| Compound | System | Method | Remark | Result |
|---|---|---|---|---|
| β-Si₃N₄(0001) with OH and NH coverages of 6.0 and 6.0 nm⁻² | band of the Si-O stretch of OH bonded to Si (mixed with the antisymmetric Si-N stretch of NH bonded to two Si; one mode per cell) at the reacting site after the step O-H* + HfCl4 → O-HfCl3* + HCl, slab model with a cell area of 1.5 nm² | DFT (PBEsol) | not checked against measurements; the product may have lower forms | infrared intensity per cell for polarization perpendicular to the surface 15 km/mol |
| alpha-cristobalite SiO₂ (101) surface carrying 4.9 × 10¹⁴ single silanols/cm² | band of the twist of CH2 bonded to C and Mo (mixed with the rock of CH3 bonded to C; one mode per cell) at the reacting site after the step O-MoCl4* + BEt3 → O-MoEtCl3* + BEt2Cl (earlier: MoCl5 binds at O-H and loses Cl as HCl), slab model with a cell area of 1.6 nm² | rev-vdW-DF2 | not checked against measurements; the product may have lower forms | infrared intensity per cell for polarization perpendicular to the surface 0.6 km/mol |
| Ru(0001) surface with a (2×2) overlayer of O in hcp hollows at 0.25 ML coverage | band of the Ru-O stretch of O bonded to three Ru and Ti (the higher in wavenumber of 2 such; one mode per cell) at the reacting site after the step Ti(NMe2)4 → Ti(NMe2)3* + NMe2*, slab model with a cell area of 1.0 nm² | r2SCAN+rVV10 | not checked against measurements; the product may have lower forms | infrared intensity per cell for polarization perpendicular to the surface 0.1 km/mol |
| hydroxylated α-Al₂O₃(0001) surface with 15.3 bridging OH groups per nm² | band of the antisymmetric Hf-O stretch of OH bonded to Hf (mixed with the bend of OH bonded to Hf; the higher in wavenumber of 2 such; one mode per cell) at the reacting site before the step O-H* + O-Hf(OH)3* → (O)2Hf(OH)2* + H2O (earlier: HfCl4 binds at O-H and loses Cl as HCl, then H2O replaces the grafted group's Cl with OH, releasing HCl (three times)), slab model with a cell area of 1.4 nm² | rev-vdW-DF2 | not checked against measurements | infrared intensity per cell for polarization perpendicular to the surface 14 km/mol |
| amorphous InGaZnO₄ with a surface OH density of 6.9 nm⁻² | band of the O-H stretch of hydrogen-bonded OH bonded to two Zn (one mode per cell) at the reacting site after the step O-H* + Si(OEt)4 → O-Si(OEt)3* + EtOH, slab model with a cell area of 1.2 nm² | DFT (PBEsol) | not checked against measurements; one small patch, and a learned potential made the glass; the product may have lower forms; rough, from few k-points | integrated IR absorption intensity per cell, summed over both in-plane polarisations 430 km/mol |
| clean Mo(110) | band of the symmetric stretch of H bonded to Mo and Si (mixed with the antisymmetric stretch of H bonded to Mo and Si; 2 modes per cell) at the reacting site before the step SiH3* → SiH2* + H* (earlier: SiH4 dissociates at its bond to H), slab model with a cell area of 1.1 nm² | rev-vdW-DF2 | not checked against measurements | infrared intensity per cell for polarization perpendicular to the surface 21 km/mol |
| otherwise hydrogen-covered silicon (110) face | band of the bend of SiH bonded to Ge and two Si (2 modes per cell) beside the reacting site before the step SiHCl3(g) → SiHCl2* + Cl* (at two bonded surface atoms (bare Ge and bare Ge)), slab model with a cell area of 1.3 nm² | rev-vdW-DF2 | not checked against measurements | infrared intensity per cell for polarization perpendicular to the surface 0.9 km/mol |
| clean Ir(111) | band of the symmetric N-C stretch of CH3 bonded to N (one mode per cell) at the reacting site before the step SiMe3* → SiMe2* + Me* (earlier: SiMe3(NMe2) dissociates at its bond to NMe2), slab model with a cell area of 1.0 nm² | DFT (PBEsol) | not checked against measurements | infrared intensity per cell for polarization perpendicular to the surface 2.2 km/mol |